DFT results

We ran DFT-PBEsol on monoclinic VNiSi [C2/m] (remark: without LO-TO splitting) and found that its ω_max(Γ) is 503 1/cm. When YBi3O4Se2 [Amm2] (-0.5% biaxial strain in the (001) plane) is calculated with DFT-r2SCAN (remark: without LO-TO splitting), the ω_max(Γ) is 528 1/cm. We ran PET-OMat-S (machine-learned potential) on orthorhombic V9Ti2Re [Cmmm] (under biaxial strain of +1% in the (010) plane) and found that its volume per atom is 14 Å³/atom. We ran mBEEF on trigonal Nb4V2C3 [P31m] and found that its calculated E_g is 0.0 eV. When cubic TiNi2 [Fd-3m] is calculated with DFT-HSE06, the volume per atom is 12 Å³/atom. We ran OFR2 on NbSi [Cmcm] (remark: doubtful: it includes the strain energy of another functional's geometry) and found that its heat of formation is -0.6 eV per atom. We ran DFT-PBEsol on cubic MgY3N [Pm-3m] (under biaxial strain of +3% in the (001) plane) (remark: doubtful: the average over energy may be far from the value at the Fermi level itself, and can even change the other way) and found that its DOS near E_F (about ±0.2 eV) is 0.964 states/eV per atom. We ran r2SCAN+rVV10 on cubic TaNiCo4 [F-43m] and found that its DOS near E_F (about ±0.2 eV) is 1.181 states/eV per atom, its spin polarisation near the Fermi level is -59.67 % and its maximum site-projected spin moment is 1.730 μ_B.